First-principles data

According to HSE06, orthorhombic PbTi2O6 [Pbcn, orthorhombic] has a ΔE_f of -2.36 eV/atom.
According to r²SCAN, the (211) surface of In2TeSe2 [I41md] has a surface energy of 0.41 J/m^2.
According to r2SCAN+rVV10, the (10-12) facet of trigonal Hf3C2N [P-3m1, trigonal] has a surface energy of 2.09 J/m^2.
At the learned potential, on a structure that it relaxed and DFT didn't level, the (11-1) facet of monoclinic Al2Ge2O7 [C2/c, monoclinic] (slab: large) shows a MLIP adsorption energy of OH at the MLIP-relaxed geometry, without DFT relaxation of 1.38 eV.
According to r2SCAN+rVV10, cubic Ba4GeP4 [P-43n, cubic] has a ΔE_f of -1.15 eV/atom.
At the the study of doping limits (r2SCAN+rVV10, against HSE06's band edges) level, rhombohedral GaGeSe [R-3m, rhombohedral] shows an E_CBM − E_pin for n-type doping of -0.24 eV, a p-type doping limit relative to the valence band maximum of -0.79 eV and a doping limit (lesser of n-type and p-type) of -0.79 eV.
According to r²SCAN, the (3-2-12) surface of Sr6CdZr(BO3)6 [R-3] has an electron affinity (semilocal DFT) of 1.53 eV and an ionization energy (IE) calculated with a semilocal XC functional of 6.29 eV.
According to HSE06, Li4WO5 [I4] has a magnetic moment of 0.00 μB/atom.
According to GGA-PBEsol, monoclinic Zr2V2C3 [C2/m, monoclinic] has a volumetric mass density of 6.26 g/cc, a formation energy with respect to competing phases of -8 meV/atom and a total density of states (TDOS) at E_F of 0.42 per eV per atom.
According to r²SCAN, TiMn6Sn6 [P6/mmm] has a volumetric mass density of 7.50 g/cc, a formation energy with respect to competing phases of 44 meV/atom, an atomisation energy per atom of 3.40 eV/atom and a total density of states (TDOS) at E_F of 0.85 per eV per atom.
At the r2SCAN+rVV10 level, the (01-1) surface of Na6ZnZr3Si2O8(PO4)4 [P1] shows a surface energy of 0.96 J/m^2.
According to the study of doping limits (r2SCAN, against HSE06's band edges), hexagonal LiNbO2 (lithium niobite) [P6_3/mmc, hexagonal] has an E_CBM − E_pin for n-type doping of 0.43 eV and a p-type doping limit relative to the valence band maximum of -1.02 eV.
At the r2SCAN+rVV10 level, stannite-type Cu2CdSnTe4 shows a volumetric mass density of 6.07 g/cc, a formation energy with respect to competing phases of 12 meV/atom and an atomisation energy per atom of 3.13 eV/atom. In experiments on Cu2CdSnTe4 (I-42m), the density is 6.127 g/cm³ (stannite, 300 K, X-ray).
At the r2SCAN+D4 level, orthorhombic YAlC [Cmcm, orthorhombic] shows a volumetric mass density of 4.36 g/cc, a formation energy with respect to competing phases of 6 meV/atom and a total density of states (TDOS) at E_F of 0.12 per eV per atom.
At the r²SCAN level, the (211) facet of tetragonal Ti3Sn2 [P4/mbm, tetragonal] (remark: perhaps lowered by a distortion) shows a surface energy of 1.15 J/m^2.
At the r2SCAN+rVV10 level, tetragonal Ba4In2O [I4_1/amd, tetragonal] shows an elastic shear modulus of 19 GPa and a tensile modulus of 48 GPa.
According to r²SCAN, the (211) facet of orthorhombic CaMgAl [Imma, orthorhombic] has a surface energy of 0.84 J/m^2.
According to HSE06, tetragonal MgBe35(CN2)36 [I-42m, tetragonal] has a computed E_g of 5.06 eV.
At the HSEsol level, cubic Tl6MgCl8 [Fm-3m, cubic] shows a ΔE_f of -1.22 eV/atom.
According to r2SCAN+rVV10, cubic ordered Mg0.75Cd0.25S [P-43m, cubic] has a magnetic moment of 0.00 μB/atom.
At the r²SCAN level, the (100) facet of cubic Zr3Ru4In [Im-3m, cubic] shows an E_vac − E_F of 3.80 eV.
According to HSE06, rhombohedral InNbO3 [R-3, rhombohedral] has a computed E_g of 1.09 eV.
According to an optimally tuned hybrid (PBE-based), tetragonal Ga2SiTe [I-42d, tetragonal] has an optimally tuned α_SR of 23.1 % and a spread of the Wannier function used for tuning of 2.73 Å².
According to r²SCAN, the (100) surface of CsGaS3 [P21/c] has a surface energy of 0.14 J/m^2.
According to HSE06, orthorhombic SbAsS3 [Pnma, orthorhombic] has a computed smallest valence-to-conduction band separation at the same k-point of 1.39 eV.
At the r²SCAN level, the (001) surface of ScIrAl [Pnma] shows an E_vac − E_F of 3.47 eV.
According to r²SCAN, the (130) facet of orthorhombic CuPtAsSe2 [Cmc2_1, orthorhombic] has a surface energy of 0.62 J/m^2.
At the r2SCAN+rVV10 level, the (110) facet of tetragonal Tl2SnSe5 [I4/mcm, tetragonal] shows a surface energy of 0.31 J/m^2.
At the r²SCAN level, hexagonal MgNbN2 [P6_3/mmc, hexagonal] shows a ΔE_f of -1.26 eV/atom.
At the the study of a defect (r2SCAN, against HSE06's band edges) level, a P_S center in monoclinic MgBe2S3 [Cc, monoclinic] shows a defect formation energy at mid-gap under the most favorable growth conditions of 1.15 eV.
At the HSE06 level, hexagonal TiMoN2 [P-6m2, hexagonal] shows a ΔE_f of -0.96 eV/atom.
At the r2SCAN+rVV10, against HSE06's band edges level, V on Ge's site in beta-GeS2 [P21/c] shows a donor ionization energy ΔE_D from the conduction band edge of 2.58 eV, an acceptor level above the VBM of 2.14 eV, a distance of the deepest charge transition level from the closer band edge of 1.33 eV, a photon energy ħω_max at the maximum of the defect emission band of 1.79 eV and a classical capture barrier height in the configuration coordinate diagram of 2.34 eV.